DFT results

With DFT (r2SCAN), we obtain for Sc$_{3}$Mg$_{2}$Zn$_{2}$ (C2/m) an ε$_{2}$ at 3 eV excluding the intraband (Drude) term of 10 and an ε$_{2}$ at 5 eV excluding the intraband (Drude) term of 9.3.

With hybrid DFT (HSE06), we obtain for NiScAlO4 (Imma) a calculated band gap of 4.90 eV.